Simulation summary

crystal & space group & system & functional & remark & result \\
\hline
bare TiN (100) substrate & - & surface Ti atom (bonded to 5 N, and to C of the adsorbate; 0.1 Å above the adsorbate-free surface's top heavy atom) beside the adsorbed product of the step GaMe3 → GaMe2* + Me*, coverage 0.86 per nm² & r²SCAN on r²SCAN+rVV10 geometries & the program warned about the relaxation's electronic state; the product may have lower forms & Bader charge of Ti (ground state) 1.93 e; Bader charge of Ti (with the core hole, counting its charge) 1.55 e \\
orthorhombic Hf$_{0.5}$Zr$_{0.5}$O$_{2}$ thin film between (111)-oriented TiN electrodes, with 5.6 additional oxygen atoms per square nanometer & - & Ti atom (bonded to 4 N at 2.08 to 2.12 Å and 2 O at 2.17 to 2.41 Å; bonded to the added N; in the electrode's outer plane that the polarization points away from) at N on O's site (1.3 Å outside the electrode's outer plane that the polarization points away from) in a stack & r²SCAN & one small model of the interface; the oxide has a head-to-head domain wall & Bader charge of Ti (ground state) 1.79 e \\
Ti atom inserted into amorphous Si$_{4}$O$_{5}$N$_{2}$ & - & charge 0, mean over cells & r²SCAN & a learned potential made the glass & Bader charge of Ti (at the transition state of migration) 1.52 e; net spin moment (at the transition state of migration) 1 μB; distance from Ti to its nearest atom (at the transition state of migration) 2.00 Å; strain energy of the glass (at the transition state of migration) 6.57 eV \\
TiO$_{2}$(101) (anatase, clean surface) & - & surface Ti atom (bonded to 5 O, and to N of the adsorbate; 0.7 Å below the adsorbate-free surface's top heavy atom; one of 2 alike) beside intact adsorbed SiMe2(NMe2)2, coverage 0.86 per nm² & r²SCAN on r²SCAN+rVV10 geometries & less sure, as electrons probably drifted into a level that the hole pulls down & Bader charge of Ti (with the core hole, counting its charge) 2.06 e \\
monoclinic zirconia & - & Mg at the Zr position neighboring Ti at the Zr position (Mg$_{Zr}$–Ti$_{Zr}$), charge 0, atom: Ti with 7 O at 1.81 to 2.47 Å, part of the defect & r²SCAN & - & Bader charge of Ti (ground state) 2.30 e \\
a-HfO$_{2}$ between two TiN(001) contacts (5.2 extra O/nm²) & - & Ti atom (bonded to 5 N at 2.00 to 2.13 Å and 1 F at 2.17 Å; bonded to the added F; 4.1 Å into the electrode from the electrode's other outer plane) at interstitial F (2.3 Å into the electrode from the electrode's outer plane) in a stack & r²SCAN & one small model of the interface; the stack has a lower, rebuilt form; includes a wider rearrangement of the stack; atoms move off their sites; a lower structure may be missing & Bader charge of Ti (ground state) 1.80 e \\
Mo(110) surface with a 1/2 ML (2×1) oxygen overlayer in threefold sites & - & Ti atom (bonded to 4 N, and to 2 O of the surface) of intact adsorbed Ti(NMe2)4, coverage 0.89 per nm² & r²SCAN on r²SCAN+rVV10 geometries & at best metastable, as a reacted form is lower & Bader charge of Ti (ground state) 2.10 e; Bader charge of Ti (with the core hole, counting its charge) 1.75 e; adsorbate's gain of Bader electrons with the core hole (which overstates the charge transfer) 1.03 \\
IrO2 & P42/mnm & Ti migration by the interstitial mechanism & r²SCAN & a structure wasn't relaxed in its final electronic state & Bader charge of Ti (in the lowest state) 1.95 e; magnetic moment of Ti (in the lowest state) 0 μB; relaxation volume (in the lowest state) 12.2 Å³; shortest Ti-O distance (in the lowest state) 1.94 Å; shortest Ti-Ir distance (in the lowest state) 2.45 Å \\